Simulation summary

With r2SCAN+rVV10, we obtain for the K2Te (111)/CoCr2O4 (111) interface an ideal work of separation (W_sep) of 1.03 J m⁻², a shortest nearest-neighbour distance across the interface of 2.46 Å and an interface dipole Δ of -2.57 eV. With r2SCAN+rVV10, we obtain for Mo(110) on MoN(0001) (δ-MoN structure) a separation work of 4.98 J m⁻², a work of adhesion (limited to the metal's work of cohesion) of 4.98 J m⁻², a contact angle θ of 61.4 degrees and an equilibrium interface separation deq of 0.983 Å. With r2SCAN+rVV10, we obtain for P41212 Ti5Si4(001) on P-421m BaS3(001) (remark: this method failed a lab check: work of separation) an ideal work of separation (W_sep) of 3.40 J m⁻². Calculations on Fm-3m Co2MnAl(100) on Fm-3m Cu(100) with r2SCAN+rVV10 yield an ideal work of separation (W_sep) of 3.30 J m⁻², a shortest nearest-neighbour distance across the interface of 2.33 Å and a contact potential Vc of -0.238 eV. Calculations on the Nb (100)/Y3Al5O12 (100) interface, fit 3 with r2SCAN+rVV10 (remark: this method failed a lab check: work of separation) yield an ideal work of separation (W_sep) of 2.18 J m⁻². With r2SCAN+rVV10, we obtain for the VIr3 (110)/RhSi (110) interface an ideal work of separation (W_sep) of 4.70 J m⁻², a shortest nearest-neighbour distance across the interface of 2.39 Å and a contact potential Vc of -0.406 eV. Calculations on the LaZn5 (0001)/HfTe2 (0001) interface with r2SCAN+rVV10 yield an ideal work of separation (W_sep) of 0.711 J m⁻², a shortest nearest-neighbour distance across the interface of 3.02 Å and a contact potential Vc of -1.14 eV. With r2SCAN+rVV10, we obtain for the SrPd2 (111)/CoSi2 (111) interface an ideal work of separation (W_sep) of 2.26 J m⁻², a shortest nearest-neighbour distance across the interface of 2.26 Å and a contact potential Vc of -2.38 eV.